First-principles data

compound; space group; system; theory; energy of formation [eV per atom]; lab value
corundum-type indium(III) oxide; -; -; HSE06; -1.61; formation enthalpy = -925.92 kJ/mol (α, 298 K)
Cd1 Si1 Te3; No. 12; NSP calculation; r2SCAN+rVV10; -0.21; -
Ge1 K3 Te3; No. 15; -; r2SCAN+rVV10; -0.95; -
Cu1 Ni1 O2; No. 12; -; r2SCAN+U; -1.01; -
Zr6In4C3H2; No. 156; -; r²SCAN; -0.72; -
Y7V8O24; Cm; -; r²SCAN; -3.24; -
Cu1 Sn1 Y1; No. 186; -; r²SCAN; -0.67; -
Ba5 Hf1 In3 O18 Ta3; No. 11; -; r²SCAN; -3.00; -
Ge1 Se4 Sn3; No. 6; -; r2SCAN+rVV10; -0.41; -
Bi3IrO6; Ia-3; -; HSE06; -0.83; -
Ag1 Cs1 Sn15 Te15; No. 1; -; r2SCAN+rVV10; -0.28; -
Al1 Cu1; No. 62; -; r²SCAN; -0.21; Al1 Cu1 (C2/m): formation enthalpy = -9.8 kcal/mol (298 K)